compound, system, functional, remark, "infrared intensity I⊥ (per cell, field perpendicular to the surface plane) [km/mol]"
amorphous SiO2 with 4.1 OH per nm², "band of the Hf-O stretch of OH bonded to Hf (the higher in wavenumber of 2 such; one mode per cell) at the reacting site after the step O-H* + O-Hf(OH)3* → (O)2Hf(OH)2* + H2O (earlier: HfCl4 binds at O-H and loses Cl as HCl, then H2O replaces the grafted group's Cl with OH, releasing HCl (three times)), 1.5 nm² cell", r2SCAN+rVV10, "not checked against measurements; one small patch, and a learned potential made the glass; the product may have lower forms", 110